Calculated properties

transition-state theory on optB88-vdW//r²SCAN+rVV10 (no better than guessing on published processes) predicts that the initial uptake of tricarbonyl(trimethylenemethane)ruthenium after the inhibitor butylphosphonic acid (100 Pa; a layer with a one-molecule gap in each cell wherever it stays, which leaves SiOCH with none) on clean Ru(0001) vs. methylated amorphous SiO2 as a proxy for SiOCH, with Si-CH3 and OH densities of 2.8 and 1.4 nm⁻² (precursor at 10 Pa) (remark: r2SCAN+rVV10 missed its lab check on sticking probabilities; first steps on ideal surfaces, not a film's selectivity; one patch of a glass that a learned potential made; the slab may have a lower form; this approach missed its lab check on selectivity; uptake on Ru(0001) is rough; uptake on SiOCH may be too low) has a log10 of the uptake rate on Ru(0001) over that on SiOCH (150 °C) of -17.1.